First-principles data

| compound | symmetry | system | functional | result |
|---|---|---|---|---|
| Sr2FeAl3O8 | P2_1, #4 | (001) slab | r2SCAN | surface energy σ 1.21 J/m2 |
| Al2BP3O12 | P63/m | (11-22) surface | r2SCAN | surface energy σ 1.16 J/m2 |
| Li2BaPt | R3m, #160 | - | G0W0@r2SCAN | G0W0 electron lifetime at 2 eV 2.7 fs; electron λ_inel (2 eV, G₀W₀) 0.99 nm; electron λ_inel (5 eV, G₀W₀) 0.5 nm; G0W0 quasiparticle lifetime of holes 2 eV below the Fermi level 16.4 fs; G0W0 hole inelastic mean free path at 2 eV 1.2 nm |
| Pr2Cu7Al3 | P2/m, #10 | - | r2SCAN | rigidity modulus 53 GPa; elastic modulus 137 GPa |
| Cu2InAlSe2S2 | P1, #1 | - | r2SCAN | electronic contribution to the dielectric constant from r2SCAN 7.66 |
| ZnAl2GeN4 | I-42m, #121 | - | HSE06 | a-axis lattice thermal conductivity at 300 K (BTE, HSE06) 83.40 W m-1 K-1; κ_L along b at 300 K (BTE, HSE06) 83.40 W m-1 K-1; c-axis lattice thermal conductivity at 300 K from the Boltzmann transport equation with HSE06 75.46 W m-1 K-1; cutoff MFP giving half of the total lattice thermal conductivity at 300 K by the BTE with the HSE06 hybrid functional 330.9 nm; average lattice thermal conductivity without isotope scattering at 300 K from the Boltzmann transport equation using HSE06 88.78 W m-1 K-1; four-phonon scattering rate normalized to the total rate for heat-carrying phonons at 300 K (BTE at the HSE06 level) 2.5 % |
| LiBC4N4 | P-43m, #215 | - | r2SCAN | average electron effective mass 3.37 m_0 |
| Hg4SeS3 | R3m | - | r2SCAN | average volume per atom 26.9 A^3/atom |
| MgCd3S4 | I-42m, #121 | - | G0W0@r2SCAN (with r2SCAN's spin-orbit coupling added) | calculated spin-orbit-corrected G0W0 minimum direct gap 3.06 eV; lowest direct bandgap relative to the fundamental bandgap (one-shot GW with spin-orbit interaction) 0.00 eV |
| BiAsS3 | Pnma, #62 | - | HSE06+D3 | total magnetic moment per atom 0.00 μ_B/atom |
| Sc3Bi2Se | Fddd, #70 | - | r2SCAN | average volume per atom 24.8 A^3/atom |
| HgAl2Te4 | I-4 | - | r2SCAN | Debye sound velocity 1.97 km s⁻¹; longitudinal sound velocity along the fastest direction 3.41 km s⁻¹; minimum sound velocity over all directions 1.37 km s⁻¹; longitudinal acoustic impedance of the polycrystalline aggregate 17.3 MRayl; minimum lattice thermal conductivity at 300 K (Cahill model) 0.36 W m-1 K-1 |